Simulation summary

With PBE+D3(BJ), we obtain for the neutral sulfur vacancy in Hf1 S1 Te1 (space group P3m1, no. 156) (periodic cell with 27 atoms) (remark: doubtful) a density of states within about 0.4 eV of the Fermi level of 0.362 states/eV per atom.